Ag2H6As2IBr (space group Pm) by HSE03 => calculated smallest direct gap 2.868 eV
Pd₃Sn₂S₂ (palladium tin sulfide) (space group #166) by DFT (PBEsol) => volume 18.8 Å³ per atom
GeSi10C (space group P3m1), +0.75% biaxial strain in the (11-20) plane by GFN1-xTB (tight binding) => lowest optical phonon at the zone centre (negative if imaginary) 47.70 cm⁻¹
Ag₂Ga₂S₃Te (space group #5), (010) plane strained biaxially by -1.5% by hybrid DFT (HSE06) (remark: without LO-TO splitting) => highest zone-center phonon frequency 354 cm⁻¹
intermetallic Ta₆ZnGa₂Al₃ (space group #5) by DFT (PBEsol) => density of states within about 0.4 eV of the Fermi level 0.423 states/eV per atom, highest zone-centre vibration of the computed cell 374.9 cm⁻¹, energy of mixing from Ta2ZnAl and Ta2GaAl in the Amm2 structure -8.737 meV/atom
ScGa4N5 (space group I4/m) by DFT (PBEsol) => volume 9.8 Å³ per atom
intermetallic HfNbAg (space group #129) by WC => density of states within about 0.2 eV of the Fermi level 0.836 states/eV per atom
Cs₃K₂AgSb₂ (cesium potassium silver antimonide) (space group #166), -4.5% equibiaxial strain in (0001), other strain components zero by TPSSh => calculated band gap 1.88 eV
Ba₄AsCl₅ (space group #71) by DFT (r2SCAN) (remark: without LO-TO splitting) => highest zone-center phonon frequency 186 cm⁻¹
CN₆O (space group #62), at 8 GPa by HSE06+D3(BJ) => calculated band gap 4.61 eV
Cd₄ZnS₄Se (space group #160), (0001) plane strained biaxially by +2.4% by Stillinger-Weber (force field) => volume 25.3 Å³ per atom
CsRbK₂Br₄ (cesium rubidium potassium bromide) (space group #10), lattice fixed to that of CsRbK₂Cl₄ by hybrid DFT (HSE06) => calculated band gap 5.75 eV
NaRhS₂ (sodium rhodium sulfide) (space group #166) by PET-MAD-S 1.6 (machine-learned potential) => elastic constant C44 34.92 GPa, Poisson's ratio (Hill average) 0.269, longitudinal speed of sound in a polycrystal 5.274 km/s, transverse speed of sound in a polycrystal 2.963 km/s, elastic Debye temperature 377.4 K
MoCoRh₅Ge (molybdenum cobalt rhodium germanide) (space group #47) by hybrid DFT (HSE06) => density of states within about 0.2 eV of the Fermi level 0.421 states/eV per atom
intermetallic Pt₂Cu₅Ni (space group #139), (100) plane strained biaxially by -2% by r2SCAN+SOC => energy relative to the unstrained cell 9.849 meV/atom, mean in-plane stress, positive in tension -6.343 GPa
Sc₂GaN₃ (scandium gallium nitride) (space group #63) by DFT (PBEsol) => volume 10.7 Å³ per atom